tetragonal NaScSe in P4/nmm, tetragonal
functional: r2SCAN+rVV10
ρ<sub>calc</sub>: 3.05 g/cm^3
energy relative to competing phases: 74 meV atom⁻¹
cohesive energy per atom: 3.86 eV atom⁻¹
density of states at the Fermi energy: 0.19 per eV per atom